According to PBEsol ΔSCF on r2SCAN+rVV10 geometries, a Ti atom (in Cl3Ti; bonded to 3 Cl, and to 3 O of the surface) of the adsorbed product of the step O-H* + TiCl4 → O-TiCl3* + HCl on hydroxylated hexagonal La2O3(0001), with 10.0 OH per nm² (coverage 0.83 per nm²) (remark: not checked against measurements; one of several forms of this termination; the surface is metastable, as it has a lower form; the product may have lower forms; a little less sure, as it converged slowly; less sure for a transition metal in a compound) has a ΔBE(Ti 2p3/2) vs. gas-phase TiCl<sub>4</sub> (reference Ti bonded to 4 Cl) of -3.74 eV.
At the r2SCAN+rVV10 level, polar orthorhombic (Pca21) HfO<sub>2</sub> with Gd on 6.25% of the cation sites and compensating vacancies on 1.56% of the O sites (ε<sub>xx</sub> = ε<sub>yy</sub> = -1% referred to the polar phase's (001) plane, this phase's own lowest-energy orientation, one SQS realization, Hf<sub>30</sub>Gd<sub>2</sub>O<sub>63</sub>) shows an average Bader charge of Gd of 2.19 e, an average Bader charge of Hf of 2.72 e and an average Bader charge of O of -1.37 e.